| formula | space group | case | theory | remark | result | experimental value |
|---|---|---|---|---|---|---|
| Ni$_{2}$AuGa | Cmmm | - | HSE | - | density of states within about 0.2 eV of the Fermi energy 0.346 states/eV per atom; mean Fermi speed 6.314 10⁵ m/s; shear modulus (VRH average) 53.63 GPa; isotropic Young's modulus in the Voigt–Reuss–Hill (VRH) scheme 145.8 GPa; polycrystalline Poisson's ratio ν (Hill average) 0.359; v$_{L}$ (polycrystal) 4.482 km s⁻¹ | - |
| ZnAlPS | R3m | - | mBEEF | - | hole conductivity effective mass (directional harmonic mean) 0.404 m₀ | - |
| LaSeO$_{3}$F | P-1 | uniaxial strain ε = -1.5% along [001] | r²SCAN | - | unit-cell parameter a 4.698 Å; b 6.828 Å; unit-cell edge length c 7.293 Å; density 4.092 g/cc; average nearest-neighbor distance 1.911 Å; minimum distance from F to its nearest neighbors 2.347 Å | - |
| zinc-blende CoN | - | - | PET-OMat-S (machine-learned potential) | - | ΔE$_{f}$ 0.0 eV per atom | - |
| KCuH$_{2}$ | C2/m | - | HSE | without LO-TO splitting | ω$_{max}$(Γ) 1348 cm-1 | - |
| MgCd2Nd | Fm-3m | - | HSE12 | doubtful: the run may have ended in a false, metastable or unconverged electronic or spin state | magnetic moment 1.0 Bohr magnetons per atom | - |
| FeB | Cmcm | biaxial ε$_{∥}$ = -1.2%, (001) plane | r2SCAN+rVV10 | - | magnetic moment 0.9 Bohr magnetons per atom | unstrained FeB (Pnma): saturation moment per atom = 0.56 μB (extrapolated to 0 K) |
| Mg2Cd3HgSe6 | P3m1 | - | GGA-PBEsol | - | calculated minimum direct band gap 0.411 eV | - |
| MnGaP$_{2}$O$_{8}$ | C2 | - | GGA-PBEsol | without LO-TO splitting | ω$_{max}$(Γ) 1138 cm-1 | - |
| ordered Mg$_{0.5}$Cd$_{0.25}$Zn$_{0.25}$Se | Cm | - | GGA-PBEsol | - | static dielectric constant ε$_{0}$ 9 | - |
| YTiNO$_{2}$ | I2$_{1}$2$_{1}$2$_{1}$ | - | r2SCAN+D3(BJ) | - | static dielectric constant ε$_{0}$ 111 | - |
| Sr$_{3}$Ti$_{2}$SnO$_{9}$ | P-3m1 | uniaxial strain ε = -1.2% along [11-20] | SevenNet-l3i5 (machine-learned potential) | - | elastic strain energy 1.338 meV atom⁻¹; uniaxial stress (tension positive) -2.797 GPa | - |